DFT results

Within r2SCAN+rVV10, the (101) facet of Au2TlBi4 (space group P42/mnm, no. 136) is found to have a surface formation energy of 0.47 J/m2.
The (10-10) facet of Pd7B3 (space group P63mc, no. 186) was studied in r2SCAN, where its surface formation energy equals 1.60 J/m2.
The (010) facet of Rb2Zn3S4 (space group Ibam, no. 72) was studied in r2SCAN+rVV10, where its surface formation energy equals 0.49 J/m2.
The (110) facet of Y16Zn7PdS32 (space group P-43m, no. 215) was studied in r2SCAN, where its surface formation energy equals 0.72 J/m2.
The (100) facet of LuCuO3 (space group Pnma, no. 62) was studied in r2SCAN+U, where its surface formation energy equals 1.21 J/m2.
The (20-1) facet of LiSc16Co24Ir7 (space group C2/m, no. 12) was studied in r2SCAN, where its surface formation energy equals 1.93 J/m2.
The (11-2) facet of Ba3Zn2P4 (space group C2/m, no. 12) was studied in r2SCAN, where its surface formation energy equals 0.61 J/m2.
Within r2SCAN, the (11-21) facet of WC-type ruthenium monoboride is found to have a surface formation energy of 2.84 J/m2.
Within r2SCAN+U, the (11-1) surface of Ni15PdSi8O32 (space group C2/m) (another cut) is found to have a surface formation energy of 1.92 J/m2.
Within r2SCAN, the (112) facet of ZrZnGe2 (space group P4/nmm, no. 129) is found to have a surface formation energy of 1.16 J/m2.
Within r2SCAN, the (001) facet of Pd3B (space group Pnma, no. 62) is found to have a surface formation energy of 1.48 J/m2.
The (102) facet of MnNi7As2 (space group I4/mmm, no. 139) was studied in r2SCAN, where its surface formation energy equals 1.60 J/m2.
The (0001) facet of Y2Cu7 (space group R-3m, no. 166) was studied in r2SCAN, where its surface formation energy equals 1.35 J/m2.
Within RPBE, the (10-14) facet of In2BiTe (space group R-3m, no. 166) is found to have a surface formation energy of 0.10 J/m2.
Within r2SCAN+rVV10, the (010) facet of BiAlO3 (space group Pcca, no. 54) is found to have a surface formation energy of 0.82 J/m2.
Within r2SCAN, the (31-2) surface of Co3Ni8 (space group C2/m) is found to have a surface formation energy of 2.20 J/m2.